First-principles data

r2SCAN with HSE06 band edges gives N on O's site in LaAuO (space group P4/nmm) (in the growth that favours it most) (remark: further charges may be stable; The perfect crystal gains by a distortion that a defect or a carrier set off in another calculation, so it is probably unstable at 0 K, and these numbers are for the undistorted form) a formation energy with Fermi level in mid gap of 0.98 eV.

r2SCAN with HSE06 band edges gives a K$_{\mathrm{Sc}}$ center in potassium scandium oxide KScO$_2$ (space group R$\bar{3}$m) (in the growth that favours it most) (remark: further charges may be stable) a formation energy with Fermi level in mid gap of 0.51 eV.

r2SCAN with HSE06 band edges gives a Li-on-Rb antisite in Rb₂Li₂SiO₄ (space group P1̄) (most favourable growth environment for this defect, position 2i, (x, y, z) = (0.29, 0.73, 0.02)) a formation energy with Fermi level in mid gap of 0.83 eV.

r2SCAN with HSE06 band edges gives a S$_{\mathrm{O}}$ center in mazorite (Ba$_3$(PO$_4$)$_2$) (site 6c at 0 0 0.33, in the growth that favours it most) a formation energy with Fermi level in mid gap of 0.77 eV.

r2SCAN with HSE06 band edges predicts that Nb on Ti's site in BaTiO3 (space group Amm2) (in the growth that favours it most) (remark: further charges may be stable; By its imaginary polar vibration the perfect crystal would distort at 0 K, and these numbers are for the undistorted form) has a formation energy with Fermi level in mid gap of -1.32 eV.

r2SCAN with HSE06 band edges predicts that a Nb$_{\mathrm{Mo}}$ center in magnesium molybdenum nitride MgMoN$_2$ (space group P6$_3$/mmc) (in the growth that favours it most) has a formation energy with Fermi level in mid gap of -0.60 eV.

r2SCAN with HSE06 band edges gives a Mn$_{\mathrm{Ga}}$ center in gallium aluminum oxide GaAl$_7$O$_{12}$ (space group R$\bar{3}$) (in the growth that favours it most) a formation energy with Fermi level in mid gap of 0.49 eV.

r2SCAN with HSE06 band edges predicts that a Cl$_{\mathrm{O}}$ center in KTP-type KGeO(PO$_4$) (site 4a at 0.23 0.55 0.69, in the growth that favours it most) (remark: further charges may be stable) has a formation energy with Fermi level in mid gap of 1.22 eV.

r2SCAN with HSE06 band edges predicts that an O$_{\mathrm{F}}$ center in SrSF (space group Cmce) (in the growth that favours it most) (remark: further charges may be stable) has a formation energy with Fermi level in mid gap of 0.04 eV.

r2SCAN with HSE06 band edges predicts that Co on W's site in beta-La2WO6 (space group P212121) (site 4a at 0.05 0.73 0.82, in the growth that favours it most) (remark: further charges may be stable) has a formation energy with Fermi level in mid gap of 1.08 eV.

r2SCAN with HSE06 band edges predicts that a Ni$_{\mathrm{Nb}}$ center in strontium aluminum niobium oxide Sr$_4$AlNbO$_8$ (space group P2$_1$/c) (in the growth that favours it most) has a formation energy with Fermi level in mid gap of 0.01 eV.

r2SCAN with HSE06 band edges predicts that an Er$_{\mathrm{Hf}}$ center in hafnium tin oxide HfSnO$_4$ (space group Cmmm) (in the growth that favours it most) (remark: further charges may be stable) has a formation energy with Fermi level in mid gap of 0.81 eV.